First-principles data

SrAlSbTe₄ (P2₁/c) was studied in r2SCAN, where its formation energy from the elements equals -0.82 eV/atom. barium lanthanum cobalt oxide (BaLaCo₂O₅) (P4/mmm) was studied in r2SCAN, where its formation energy from the elements equals -2.31 eV/atom.